Computed values

| Crystal | Space group | Theory | Result |
|---|---|---|---|
| Bi$_{2}$FeHf$_{6}$ | P$\bar{6}$2m, no. 189 | r²SCAN | V$_{zz}$ at the Fe nucleus 3.55 ×10²¹ V/m²; EFG asymmetry parameter η at the Fe site 0.26; V$_{zz}$ at the Bi nucleus -3.77 ×10²¹ V/m²; EFG asymmetry parameter η at the Bi site 0.26; magnitude of C$_{Q}$(Bi) 38.4 MHz; highest pure quadrupole resonance frequency of bismuth 6.37 MHz |
| C5HBrClN3S | P21/c | r2SCAN+rVV10 | V$_{zz}$ at the H nucleus 2.75 ×10²¹ V/m²; EFG asymmetry parameter η at the H site 0.07; magnitude of C$_{Q}$(H) 0.190 MHz; highest pure quadrupole resonance frequency of hydrogen 0.146 MHz; V$_{zz}$ at the S nucleus 19.5 ×10²¹ V/m²; EFG asymmetry parameter η at the S site 0.07 |
| Ga$_{2}$Au$_{2}$Ag$_{5}$ | C2/m, no. 12 | r²SCAN | V$_{zz}$ at the Ga nucleus 2.00 ×10²¹ V/m²; EFG asymmetry parameter η at the Ga site 0.87; magnitude of C$_{Q}$(Ga) 8.25 MHz; highest pure quadrupole resonance frequency of gallium 4.62 MHz |
| Pt$_{2}$IrMg | Cmmm, no. 65 | r²SCAN | V$_{zz}$ at the Mg nucleus 1.13 ×10²¹ V/m²; EFG asymmetry parameter η at the Mg site 0.19; magnitude of C$_{Q}$(Mg) 5.42 MHz; highest pure quadrupole resonance frequency of magnesium 1.61 MHz |
| In$_{3}$RhSc$_{3}$Ge$_{2}$ | P$\bar{6}$2m, no. 189 | r²SCAN | V$_{zz}$ at the Sc nucleus -1.18 ×10²¹ V/m²; EFG asymmetry parameter η at the Sc site 0.76; magnitude of C$_{Q}$(Sc) 6.26 MHz; highest pure quadrupole resonance frequency of scandium 1.26 MHz; V$_{zz}$ at the Rh nucleus 2.71 ×10²¹ V/m²; EFG asymmetry parameter η at the Rh site 0.00 |
| YbCeSi$_{2}$O$_{7}$ | C2, no. 5 | r2SCAN+U | V$_{zz}$ at the Si nucleus 2.21 ×10²¹ V/m²; EFG asymmetry parameter η at the Si site 0.32 |
| Sn$_{5}$PtCa$_{3}$ | P$\bar{6}$2m, no. 189 | r²SCAN | V$_{zz}$ at the Ca nucleus 0.47 ×10²¹ V/m²; EFG asymmetry parameter η at the Ca site 0.03; magnitude of C$_{Q}$(Ca) 0.464 MHz; highest pure quadrupole resonance frequency of calcium 0.099 MHz |
| MoV$_{4}$Hf | F$\bar{4}$3m, no. 216 | r²SCAN | V$_{zz}$ at the Hf nucleus 0.00 ×10²¹ V/m²; V$_{zz}$ at the V nucleus 2.61 ×10²¹ V/m²; EFG asymmetry parameter η at the V site 0.00; magnitude of C$_{Q}$(V) 3.29 MHz; highest pure quadrupole resonance frequency of vanadium 0.704 MHz; V$_{zz}$ at the Mo nucleus 0.00 ×10²¹ V/m² |
| Y3Zn | Immm | r²SCAN | V$_{zz}$ at the Zn nucleus 1.00 ×10²¹ V/m²; EFG asymmetry parameter η at the Zn site 0.61; magnitude of C$_{Q}$(Zn) 2.95 MHz; highest pure quadrupole resonance frequency of zinc 0.833 MHz |
| Y2Ir6B | Fm-3m | r²SCAN | V$_{zz}$ at the Y nucleus 0.00 ×10²¹ V/m²; V$_{zz}$ at the B nucleus 0.00 ×10²¹ V/m² |
| YB$_{3}$O$_{6}$ | Ibam, no. 72 | r²SCAN | V$_{zz}$ at the Y nucleus 9.14 ×10²¹ V/m²; EFG asymmetry parameter η at the Y site 0.51 |
| RuTl$_{3}$Br$_{7}$ | P1, no. 1 | r2SCAN+rVV10 | V$_{zz}$ at the Ru nucleus 13.1 ×10²¹ V/m²; EFG asymmetry parameter η at the Ru site 0.08; magnitude of C$_{Q}$(Ru) 145 MHz; highest pure quadrupole resonance frequency of ruthenium 43.5 MHz |